- BaNbB$_{2}$O$_{6}$ (space group No. 148): HSE06 calculated band gap 1.79 eV
- GaNiCe (space group No. 189): r²SCAN calculated band gap 0.00 eV
- CeNaK$_{2}$F$_{8}$ (space group No. 119): HSE06 calculated band gap 0.24 eV
- La2Mn3Ge5 (space group Ibam): r²SCAN calculated band gap 0.00 eV
- Sr12Ti8O27 (space group P-1): HSE06 calculated band gap 0.73 eV
- ZrLa$_{2}$N$_{2}$Te$_{2}$ (space group No. 139): r²SCAN calculated band gap 0.74 eV
- AlAg$_{2}$SbS$_{4}$ (space group No. 1): r²SCAN calculated band gap 1.38 eV
- AgPSe$_{4}$ (space group No. 15): HSE06 calculated band gap 1.15 eV
- FeZnF$_{4}$ (space group No. 65): HSE06 calculated band gap 2.84 eV
- Zn$_{2}$Pt$_{2}$NiCoTi$_{2}$ (space group No. 115): r²SCAN calculated band gap 0.00 eV
- SnSbBS4 (space group P21): GW (G₀W₀@r2SCAN) calculated band gap 2.61 eV
- C$_{2}$H$_{6}$O$_{2}$N$_{4}$ (space group No. 14): HSE06 calculated band gap 4.19 eV
- RhCo$_{5}$Te$_{12}$ (space group No. 12): HSE06 calculated band gap 0.00 eV
- Bi$_{3}$In$_{8}$Ba$_{3}$ (space group No. 71): r2SCAN+rVV10 calculated band gap 0.00 eV
- Bi$_{2}$WO$_{6}$ (bismuth tungstate) (space group No. 36): r²SCAN calculated band gap 2.77 eV
- Pa$_{2}$AlMnO$_{8}$ (space group No. 12): HSE06 calculated band gap 3.34 eV